DFT results

| Compound | Symmetry | System | Functional | Remark | Result |
|---|---|---|---|---|---|
| zircon-type hafnium orthosilicate | - | Si on the Hf site adjacent to Hf-site Ti, charge -1, spin 1/2, about Cs symmetry, nucleus: O with 1 Si at 1.63 Å, 1 Ti at 2.11 Å and 1 Hf at 2.23 Å, 2.11 Å from the atom with the most spin, mean of 2 alike | DD-PBE0 on HSE06 geometries | - | isotropic part of the ¹⁷O hyperfine tensor 4.06 MHz; anisotropic ¹⁷O hyperfine coupling constant b (A∥ = a + 2b) -0.40 MHz; quadrupolar coupling constant χ of oxygen-17 -3.20 MHz; site spin magnetisation (Voronoi-cell integration) 0.000 electrons |
| diamond-cubic Ge | Fd-3m | S on Ge's site next to interstitial O, at the measured lattice, charge +1, spin 1/2, about C1 symmetry, nucleus: O with 2 Ge at 1.76 to 1.80 Å, part of the defect, 3.68 Å from the atom with the most spin | HSE06 hybrid DFT | - | isotropic part of the ¹⁷O hyperfine tensor -1.63 MHz; anisotropic ¹⁷O hyperfine coupling constant b (A∥ = a + 2b) -0.53 MHz; quadrupolar coupling constant χ of oxygen-17 -7.01 MHz; electric field gradient asymmetry parameter 0.67; site spin magnetisation (Voronoi-cell integration) 0.005 electrons; spin-up minus spin-down p occupation in the atom's PAW sphere 0.002 electrons |
| zircon-type ZrSiO₄ | - | Si-site Al, charge +1, spin 1, about C2 symmetry, nucleus: O with 1 Si at 1.63 Å and 2 Zr at 2.13 to 2.32 Å, 2.79 Å from the atom with the most spin, mean of 2 alike | r2SCAN on HSE06 geometries | a lower, rearranged state exists; in a test radical the isotropic part was over 25% off the all-electron value | isotropic part of the ¹⁷O hyperfine tensor -3.91 MHz; anisotropic ¹⁷O hyperfine coupling constant b (A∥ = a + 2b) -4.19 MHz |
| c-indium(III) oxide | - | In-site vanadium, charge 0, spin 1, on the In site with 6 O at a mean 2.19 Å, about C2 symmetry, nucleus: O with 1 V at 2.07 Å and 3 In at 2.17 to 2.25 Å, 2.07 Å from the atom with the most spin, mean of 2 alike | PBEsol on HSE06 geometries | - | isotropic part of the ¹⁷O hyperfine tensor -2.41 MHz; anisotropic ¹⁷O hyperfine coupling constant b (A∥ = a + 2b) 1.48 MHz; quadrupolar coupling constant χ of oxygen-17 2.10 MHz; site spin magnetisation (Voronoi-cell integration) 0.003 electrons |
| monoclinic ZrO2 | P21/c | Nb on Zr's site next to a vacancy of O, charge -2, spin 1/2, on the O site with 4 Zr at a mean 2.21 Å, about C1 symmetry, nucleus: O with 3 Zr at 2.04 to 2.17 Å, 3.55 Å from the atom with the most spin | HSE06 hybrid DFT | - | isotropic part of the ¹⁷O hyperfine tensor -6.92 MHz; anisotropic ¹⁷O hyperfine coupling constant b (A∥ = a + 2b) -2.81 MHz; site spin magnetisation (Voronoi-cell integration) 0.026 electrons; s contribution to the site's PAW-sphere spin magnetisation 0.001 electrons; spin-up minus spin-down p occupation in the atom's PAW sphere 0.013 electrons |
| corundum (aluminum oxide) | - | Al-site Mg adjacent to Al-site Zn, charge +1, spin 3/2, about C1 symmetry, nucleus: O with 3 Al at 1.88 to 1.99 Å and 1 Zn at 2.07 Å, 4.72 Å from the atom with the most spin | r2SCAN on HSE06 geometries | in a test radical the isotropic part was over 25% off the all-electron value | isotropic part of the ¹⁷O hyperfine tensor -13.0 MHz; anisotropic ¹⁷O hyperfine coupling constant b (A∥ = a + 2b) -12.9 MHz |
| cubic Y2O3 | Ia-3 | Ge on Y's site next to Ge on Y's site, charge -1, spin 1/2, on the Y site with 6 O at a mean 2.28 Å and the Y site with 6 O at a mean 2.28 Å, about C1 symmetry, nucleus: O with 1 Ge at 1.78 Å and 2 Y at 2.22 to 2.50 Å, 1.78 Å from the atom with the most spin | PBEsol on HSE06 geometries | this charge is never the stable one | isotropic part of the ¹⁷O hyperfine tensor -44.9 MHz; anisotropic ¹⁷O hyperfine coupling constant b (A∥ = a + 2b) -17.2 MHz; quadrupolar coupling constant χ of oxygen-17 -4.73 MHz; site spin magnetisation (Voronoi-cell integration) 0.104 electrons |
| monoclinic hafnia | - | Hf-site Lu adjacent to Hf-site Ta, charge +1, spin 1/2, about C1 symmetry, nucleus: O with 1 Ta at 1.91 Å, 1 Hf at 2.19 Å and 1 Lu at 2.20 Å, 2.85 Å from the atom with the most spin | PBEsol on HSE06 geometries | - | isotropic part of the ¹⁷O hyperfine tensor -4.07 MHz; anisotropic ¹⁷O hyperfine coupling constant b (A∥ = a + 2b) -6.46 MHz; quadrupolar coupling constant χ of oxygen-17 0.68 MHz; site spin magnetisation (Voronoi-cell integration) 0.040 electrons |
| tetragonal germania | - | Ge-site Al adjacent to Ge-site Al, charge -1, spin 1/2, about Cs symmetry, nucleus: O with 2 Ge at 1.86 to 1.87 Å and 1 Al at 1.87 Å, 2.65 Å from the atom with the most spin, mean of 2 alike | DD-PBE0 on HSE06 geometries | - | isotropic part of the ¹⁷O hyperfine tensor -3.14 MHz; anisotropic ¹⁷O hyperfine coupling constant b (A∥ = a + 2b) -4.44 MHz; quadrupolar coupling constant χ of oxygen-17 6.34 MHz; site spin magnetisation (Voronoi-cell integration) 0.022 electrons |
| InGaZnO4 | P2/m | W on In's site next to interstitial F, Ga and Zn ordered in rows, charge +1, spin 1/2, on the In site with 6 O at a mean 2.19 Å, about Cs symmetry, nucleus: O with 1 W at 2.02 Å, 1 Zn at 2.08 Å and 2 In at 2.23 to 2.24 Å, 2.02 Å from the atom with the most spin, mean of 2 alike | PBEsol on HSE06 geometries | sensitive to the k-mesh | isotropic part of the ¹⁷O hyperfine tensor -14.0 MHz; anisotropic ¹⁷O hyperfine coupling constant b (A∥ = a + 2b) -4.53 MHz; quadrupolar coupling constant χ of oxygen-17 1.25 MHz; site spin magnetisation (Voronoi-cell integration) 0.049 electrons |
| quartz (silicon dioxide) | P3₂21 | Si-site As adjacent to Si-site Hf, charge 0, spin 1/2, about C1 symmetry, nucleus: O with 1 Si at 1.62 Å and 1 As at 1.79 Å, 1.79 Å from the atom with the most spin | r2SCAN on HSE06 geometries | this charge is never the stable one; in a test radical the isotropic part was over 25% off the all-electron value | isotropic part of the ¹⁷O hyperfine tensor -143 MHz; anisotropic ¹⁷O hyperfine coupling constant b (A∥ = a + 2b) -32.1 MHz |
| tetragonal rutile stannic oxide | - | Sn-site Au, charge 0, spin 1/2, about C2h symmetry, nucleus: O with 1 Au at 2.02 Å and 2 Sn at 2.09 Å, 2.02 Å from the atom with the most spin, mean of 2 alike | r2SCAN on HSE06 geometries | in a test radical the isotropic part was over 25% off the all-electron value | isotropic part of the ¹⁷O hyperfine tensor -18.4 MHz; anisotropic ¹⁷O hyperfine coupling constant b (A∥ = a + 2b) -3.81 MHz |
| MgO | Fm-3m | S on O's site, charge +1, spin 1/2, about D2h symmetry, nucleus: O with 6 Mg at 2.08 to 2.11 Å, 5.93 Å from the atom with the most spin, mean of 2 alike | HSE06 hybrid DFT | - | isotropic part of the ¹⁷O hyperfine tensor -0.75 MHz; anisotropic ¹⁷O hyperfine coupling constant b (A∥ = a + 2b) -1.73 MHz; quadrupolar coupling constant χ of oxygen-17 -0.30 MHz; electric field gradient asymmetry parameter 0.39; site spin magnetisation (Voronoi-cell integration) 0.010 electrons; spin-up minus spin-down p occupation in the atom's PAW sphere 0.009 electrons |
| ordered Hf₀.₅Zr₀.₅O₂ | Pc | Hf-site Rh, polar orthorhombic phase, Hf and Zr in alternate (001) planes, charge 0, spin 1/2, about C1 symmetry, nucleus: O with 1 Rh at 1.94 Å and 2 Zr at 2.06 to 2.21 Å, 1.94 Å from the atom with the most spin | PBEsol on HSE06 geometries | - | isotropic part of the ¹⁷O hyperfine tensor -12.1 MHz; anisotropic ¹⁷O hyperfine coupling constant b (A∥ = a + 2b) -13.8 MHz; quadrupolar coupling constant χ of oxygen-17 -6.15 MHz; site spin magnetisation (Voronoi-cell integration) 0.080 electrons |
| β-gallium(III) oxide | C2/m | Ga-site Nb, charge +1, spin 1/2, on the Ga site with 6 O at a mean 2.00 Å, about Cs symmetry, nucleus: O with 2 Ga at 1.88 Å and 1 Nb at 1.97 Å, 1.97 Å from the atom with the most spin | DD-PBE0 on HSE06 geometries | - | isotropic part of the ¹⁷O hyperfine tensor 2.91 MHz; anisotropic ¹⁷O hyperfine coupling constant b (A∥ = a + 2b) 1.10 MHz; quadrupolar coupling constant χ of oxygen-17 4.29 MHz; site spin magnetisation (Voronoi-cell integration) -0.002 electrons |
| wurtzite zinc(II) oxide | - | Zn-site Ag adjacent to O-site F, charge +1, spin 1/2, about Cs symmetry, nucleus: O with 3 Zn at 1.94 to 1.99 Å and 1 Ag at 2.05 Å, 2.05 Å from the atom with the most spin, mean of 2 alike | PBEsol on HSE06 geometries | - | isotropic part of the ¹⁷O hyperfine tensor -8.61 MHz; anisotropic ¹⁷O hyperfine coupling constant b (A∥ = a + 2b) -19.9 MHz; quadrupolar coupling constant χ of oxygen-17 -1.67 MHz; site spin magnetisation (Voronoi-cell integration) 0.124 electrons |